DFT results

Formula & Symmetry & Functional & Result \\
\hline
GeSe₂O₆ & Pa-3, #205 & DFT-r2SCAN & avg. Bader charge (Ge) 2.60 e; avg. Bader charge (Se) 2.14 e; avg. Bader charge (O) -1.15 e \\
CsHSO₄ & P2₁/m, #11 & DFT-r2SCAN & magnitude of the H quadrupole coupling constant 0.030 MHz; maximum hydrogen nuclear quadrupole resonance (NQR) frequency 0.028 MHz; S-site V_zz -4.14 ×10²¹ V/m²; electric field gradient asymmetry η at the sulfur nucleus 0.78; magnitude of the S quadrupole coupling constant 6.94 MHz; maximum sulfur nuclear quadrupole resonance (NQR) frequency 3.81 MHz \\